First-principles data

short-circuited Rh(111)/Hf0.5Zr0.5O2(111)/Rh(111) capacitor with the film in the ferroelectric Pca2_1 phase, 6 cation planes thick, ordered alloy, fcc Rh strained to fit the film, abrupt single-domain model, polarization counted from cubic fluorite, with 1/2 O added and 1/2 H added for each outermost cation at its top interface, polarized away from the top interface, at the interface that the polarization points away from / r2SCAN+rVV10 (remark: not checked against measurements) / maximum protrusion of film oxygen beyond the film's outermost cations: 2.23 Å
PtAl2 (Fm-3m), substitutional Li on the Al site, chemical potentials bounded by the elemental phases or spontaneous vacancy formation, competing compounds not considered / RPBE on r2SCAN geometries (remark: not checked against measurements) / defect formation energy of dissolved Li, Pt-rich chemical potentials, bulk Li reference: -0.60 eV / defect formation energy of dissolved Li, Al-rich chemical potentials, bulk Li reference: 0.72 eV
bare monoclinic HfO2(-111), O atom (bonded to C; 5.4 Å above the adsorbate-free surface's top heavy atom) of intact adsorbed W(CO)6, coverage 0.76 per nm² / PBEsol ΔSCF on r2SCAN+rVV10 geometries (remark: its lab check passed, but had no case like this) / EB(O 1s) (adsorbate-free surface E_vac = 0, calibrated to one experimental line): 537.98 eV / XPS chemical shift of O 1s from the substrate component: 2.32 eV
reaction SiH3CH3* → CH3* + SiH3* on Si-terminated MnP-type RhSi(011) (axes b < a < c) precovered with 8.8 Cl per nm², in-plane cell area 1.58 nm² / RPBE//rev-vdW-DF2 (remark: a pose with a barely broken bond is lower; an adsorbed state may be short-lived; the saddle has no imaginary mode on a rigid slab; the reactant is unbound in this method, so this means little) / forward barrier Ea,fwd, referenced to the adsorbed reactant: 2.06 eV
glassy MgAl2O4, one Kr atom, lowest-energy site in one cell, centered 2.31 Å from the nearest atom of the pristine glass, shortest contact Kr–Mg 2.60 Å / r2SCAN+rVV10 (remark: not checked against measurements; a learned potential made the glass; bonds of the glass change) / gas insertion energy E_ins (w.r.t. the free gas, negative for binding): 1.16 eV / ZPE correction to E_sol: 0.02 eV
pristine (10-10) face of GaN, ordered monolayer of the carboxylic acid C12H22O2 (R-COOH → RCOO* + H*, R = undec-10-enyl, H* on a surface anion), coverage 3.04 molecules nm⁻², 1 per surface cell / optB88-vdW on rev-vdW-DF2 geometries (remark: not checked against measurements) / monolayer formation energy per molecule from the uncoated substrate and the vapor (negative values favorable): -4.66 eV
amorphous HfSiO4, reaction Hf-O + CH3OH → Hf-OCH3 + H-O of one molecule with one Hf-O bond, at one 1.87 Å bond picked for a low product, with the attacked Hf bonded to 6 O, and the leaving O to 2 Hf at an angle of 149° to the bond / rev-vdW-DF2 on r2SCAN+rVV10 geometries (remark: barely checked against measurements; a learned potential made the glass; other bonds change too; probably about 0.2 eV too low, to judge by coupled cluster on molecules; the search is unsure in glasses with a metal; the attacked bond doesn't fully break) / E(TS) − E(free molecule) − E(empty glass): 0.06 eV / activation barrier ΔE‡ referenced to the molecule's most stable precursor state at the bond: 0.30 eV
O at an interstitial site in amorphous Ga-Zn oxide (Ga:Zn = 1:5 at. ratio), at a site where it rests at charge 0 as a peroxide ion, with O bonded to Ga at 1.93 Å, Zn at 2.03 Å, Zn at 2.18 Å, and O bonded to Zn at 2.07 Å, Ga at 2.25 Å, Fermi level at the conduction band minimum, against ½O2 / r2SCAN (remark: a learned potential made the glass; not checked against measurements, and a related check on crystals missed; a single hole may be bound too weakly; one site in one model; includes a lasting rearrangement of the glass) / formation energy in charge state -1: -0.36 eV
clean Ta(110) surface, Si atom (in SiH3; bonded to 3 H, and to 3 Ta of the surface; one of 2 alike) of the adsorbed product of the step Si2H6 → SiH3* + SiH3*, areal coverage of 0.81 per square nanometer / RPBE ΔSCF on r2SCAN+rVV10 geometries (remark: not checked against measurements; the product may have lower forms) / Si 2p3/2 binding energy shift with respect to Si bound to 3 H and another Si in gaseous Si2H6 (adsorbate-free surface's work function added): -2.41 eV
gas-phase abstraction by O from Cu(acetylacetonate)2, giving Cu(CH3C(O)CHC(CH2)O)(acetylacetonate) + OH, acac: acetylacetonate / ωB97X-D3(BJ) / q_Hirshfeld(Cu) in product 1: 0.65 e / O-H distance (new bond, second product): 0.98 Å / MBO of the newly formed O–H bond in product 2: 0.99 / Hirshfeld partial charge q(O) in the second product: -0.17 e
SiCl4 adsorbate on the Si-terminated (011) surface of PtSi (axis setting b < a < c) precovered with 5.7 Cl atoms per nm², in-plane cell area 1.58 nm² / rev-vdW-DF2 (remark: the surface itself rearranges) / adsorbate Cl–Si bond length: 2.04 Å
monoclinic ZrO2 (P21/c), vanadium (V, which isn't a vacancy) on Zr's site, charge -1, spin 1, about C1 symmetry, nucleus: O with 3 Zr at 2.13 to 2.21 Å and 1 V at 2.33 Å, 2.33 Å from the atom with the most spin / HSE06 / isotropic hyperfine parameter a for ¹⁷O: 1.28 MHz / ¹⁷O dipolar hyperfine coupling T (A∥ = a_iso + 2T): 0.76 MHz / ¹⁷O quadrupolar coupling constant CQ: -0.49 MHz / quadrupolar asymmetry parameter ηQ: 0.42 / atomic spin population (Voronoi partitioning): 0.000 electrons / Np↑ − Np↓ in the atom's PAW sphere: -0.007 electrons